{"formula": "BeBi2Ti4", "sg": "I4/mcm", "xc": "r2SCAN meta-GGA", "shear modulus [GPa]": 50, "Young's modulus [GPa]": 125}
{"formula": "CdGe2P4Zn", "sg": "I-4", "xc": "HSE06 hybrid DFT", "volume [Å³ per atom]": 21.3}
{"formula": "GeIn2MgN4", "sg": "I-42m", "xc": "AFQMC on cohesion (against r2SCAN)", "correction by AFQMC to the cohesive energy [eV per atom]": 0.09}
{"formula": "BaIn2Te4", "sg": "Cccm", "xc": "HSE06 hybrid DFT", "computed band gap [eV]": 1.66}
{"formula": "Mn3CoRh2As3", "sg": "Amm2", "xc": "r2SCAN meta-GGA", "energy of formation [eV per atom]": -0.44}
{"formula": "HfTe", "sg": "P4/nmm", "xc": "optB86b-vdW", "density [g/cm³]": 10.48, "energy above competing phases [meV/atom]": 3, "states at Fermi level [per eV per atom]": 0.62}
{"formula": "TiV5(011)", "sg": "P-1", "xc": "DFT (PBEsol)", "surface energy [J/m²]": 2.78}
{"formula": "PtSb2Zr6(11-21)", "sg": "P-62m", "xc": "r2SCAN meta-GGA", "surface energy [J/m²]": 1.62}
{"formula": "Na4O4Ru", "sg": "P-1", "xc": "r2SCAN meta-GGA", "bulk modulus [GPa]": 44}
{"formula": "LiAlTe2", "sg": "I-42d", "xc": "GW (G0W0 from HSE06)", "computed band gap [eV]": 3.89}
{"formula": "O4Sn2Ti", "sg": "Pbam", "case": "non-spin-polarized", "xc": "r2SCAN+rVV10", "volume [Å³ per atom]": 15.1}
{"formula": "CsOPS2", "sg": "Immm", "xc": "HSE06 hybrid DFT", "computed band gap [eV]": 4.12}
{"formula": "OSc2Se2", "sg": "C2/m", "xc": "r2SCAN meta-GGA", "net moment [μB per atom]": 0.00}
{"formula": "F5FeLi2", "sg": "C2/c", "xc": "r2SCAN+U", "computed least direct gap [eV]": 3.63}
{"formula": "HKO5Si2", "sg": "C2/m", "xc": "diffusion Monte Carlo on cohesion (with LDA's fixed nodes)", "cohesive energy by diffusion Monte Carlo [eV per atom]": 5.53}
{"formula": "Ba5Cr5O14", "sg": "P-3m1", "xc": "r2SCAN+U", "volume [Å³ per atom]": 14.2}
{"formula": "FeMoTa4", "sg": "P4/mmm", "xc": "r2SCAN meta-GGA", "volume [Å³ per atom]": 16.4}
{"formula": "L12 CuNi3(221)", "xc": "r2SCAN meta-GGA", "surface energy [J/m²]": 2.23}
{"formula": "half-Heusler LiMgSb", "sg": "F-43m", "xc": "r2SCAN meta-GGA", "computed band gap [eV]": 1.53}
{"formula": "CuGa5Rh6", "sg": "Cmmm", "xc": "r2SCAN meta-GGA", "energy to give off solid Ga [eV per Ga atom]": 1.54}
{"formula": "CaCrF6", "sg": "R-3", "xc": "the RPA on the spins' coupling (on r2SCAN+U's orbitals)", "remark": "too small to rank the orders", "lead of parallel spins by the RPA [meV per magnetic atom]": 0.0}
{"formula": "Ga6Ni4Y", "sg": "P-6m2", "xc": "r2SCAN meta-GGA", "volume [Å³ per atom]": 14.5}
{"formula": "AlGaS2Se", "sg": "Cmc2_1", "xc": "a photovoltaic cell's simulation (drift-diffusion, with HSE06's gap and AMSET on r2SCAN's bands)", "cell efficiency under the lamp [%]": 0}
{"formula": "Br2Cl2Si", "sg": "C2/c", "xc": "rev-vdW-DF2", "energy of formation [eV per atom]": -1.06}
{"formula": "Pr2Se8Si2Sn", "sg": "Cc", "xc": "derived from G0W0 from HSE06", "remark": "4f levels left out", "widening of HSE06's gap by G0W0 [eV]": 0.63}
{"formula": "Fe4Zn5", "sg": "I4/mmm", "xc": "r2SCAN meta-GGA", "volume [Å³ per atom]": 12.8}
{"formula": "MnCr2O8", "sg": "P-3", "xc": "the RPA on the spins' coupling (on r2SCAN+U's orbitals)", "remark": "too small to rank the orders", "lead of parallel spins by the RPA [meV per magnetic atom]": 0.0}
{"formula": "CoFe4Ga(103)", "sg": "P4/mmm", "xc": "r2SCAN meta-GGA", "surface energy [J/m²]": 2.13}
{"formula": "CaN2Zr", "sg": "R-3m", "xc": "derived from r2SCAN and from AFQMC on cohesion (with the RPA's size correction)", "cohesive energy per volume by AFQMC [eV/Å³]": 0.4651}
{"formula": "AlCo2Ga", "sg": "P4/mmm", "xc": "r2SCAN meta-GGA", "energy of formation [eV per atom]": -0.36}
{"formula": "C40 Si2V", "xc": "r2SCAN meta-GGA", "remark": "the magnetic order is undecided", "net moment [μB per atom]": 0.07}
{"formula": "BaGeMnS4", "sg": "Fdd2", "xc": "r2SCAN+rVV10", "shear modulus [GPa]": 17, "Young's modulus [GPa]": 46}